transition-state theory on optB88-vdW//r2SCAN+rVV10 predicts that the reaction [C2H3O2]* + AlMe3 → Me* + [C2H3O2]AlMe2* (AlMe3 = trimethylaluminium) at a full inhibitor layer of acetic acid (bound by AcOH → C2H3O2* + ½ H2; 7.6 per nm²), less one molecule per cell, on pristine Ru(0001) (A = 1.57 nm², P = 10 Pa) (remark: not checked against measurements; a higher saddle may lie on the way; an unconfirmed saddle; with estimated vibrations) has a log10 of the net rate per site in s⁻¹, ignoring competing reactions (150 °C) of -2.3, a log10 of the net rate per site in s⁻¹, ignoring competing reactions (250 °C) of -2.1 and a log10 of the net rate per site in s⁻¹, ignoring competing reactions (350 °C) of -2.0.
transition-state theory on HSE06-D3(BJ)//r2SCAN+rVV10 gives the reaction [C4H7O2]* + Ru(tmm)(CO)3 → [C4H7O2]Ru(tmm)(CO)2* + CO (Ru(tmm)(CO)3 = tricarbonyl(trimethylenemethane)ruthenium) at a full inhibitor layer of butanoic acid (bound by nPrCOOH + NH2* → C4H7O2* + NH3; 4.3 per nm²), less one molecule per cell, on amorphous Si3N4 with 4.3 NH2 and 4.3 NH per nm² (1.16 nm² cell, gas at 10 Pa) (remark: not checked against measurements; an unconfirmed saddle; its edge-sharing tetrahedra may be unusually reactive; one patch of a glass that a learned potential made; the slab has a lower form; with estimated vibrations) a log10 of the net rate per site in s⁻¹, ignoring competing reactions (150 °C) of -20.4, a log10 of the net rate per site in s⁻¹, ignoring competing reactions (250 °C) of -16.5 and a log10 of the net rate per site in s⁻¹, ignoring competing reactions (350 °C) of -13.9.
transition-state theory on optB88-vdW//r2SCAN+rVV10 predicts that the reaction Mo(CO)6 → Mo(CO)5* + CO* at a full inhibitor layer of butanethiol (bound by BuSH → C4H9S* + ½ H2; 5.9 per nm²) on pristine Mo(110) (A = 1.54 nm², P = 10 Pa) (remark: not checked against measurements; a higher saddle may lie on the way; from a constrained structure, not a true saddle; other bonds change too; the inhibitors move aside, over an unknown barrier; the top may be a constrained point on the way into the layer; with estimated vibrations) has a log10 of the net rate per site in s⁻¹, ignoring competing reactions (150 °C) of -25.4, a log10 of the net rate per site in s⁻¹, ignoring competing reactions (250 °C) of -21.0 and a log10 of the net rate per site in s⁻¹, ignoring competing reactions (350 °C) of -17.9.
transition-state theory on HSE06-D3(BJ)//r2SCAN+rVV10 gives the reaction O-[C5H13O2Si]* + HfCl4 → O-HfCl3* + [C5H13O2Si]Cl at a full inhibitor layer of trimethoxy(propyl)silane (bound by Si(nPr)(OMe)3 + H* → SiC5H13O2* + CH4O; 1.6 per nm²) on amorphous Ta2O5 with 4.7 OH per nm² (1.27 nm² cell, gas at 10 Pa) (remark: not checked against measurements; one patch of a glass that a learned potential made; the slab has a lower form; with estimated vibrations) a log10 of the net rate per site in s⁻¹, ignoring competing reactions (150 °C) of -10.8, a log10 of the net rate per site in s⁻¹, ignoring competing reactions (250 °C) of -6.2 and a log10 of the net rate per site in s⁻¹, ignoring competing reactions (350 °C) of -3.3.